Calculated properties

According to rev-vdW-DF2, the band of the O-H stretch of OH bonded to Hf (the 2nd highest in wavenumber of 3 such; one mode per cell) at the reacting site before the step Hf-O-H* + Hf(NMe2)4 → Hf-O-Hf(NMe2)3* + HNMe2 (earlier: HfCl4 binds at O-H and loses Cl as HCl, then H2O replaces the grafted group's Cl with OH, releasing HCl (three times)) on hydroxylated α-cristobalite SiO2(101) (single silanols, 4.9 OH/nm²) (1.6 nm² supercell) (remark: such values missed their lab check in r2SCAN+rVV10) has a harmonic frequency ω of 3728 cm⁻¹.